DFT results

compound & symmetry & case & method & DOS near E$_{F}$ (about ±0.2 eV) [states/eV per atom] & strain energy E$_{s}$ [meV atom⁻¹] & applied uniaxial stress (σ > 0 for tension) [GPa] \\
\hline
SnNiCa & P4/nmm & under uniaxial strain of +1% in the [001] direction & DFT-PBEsol & 0.726 & 0.473 & 0.759 \\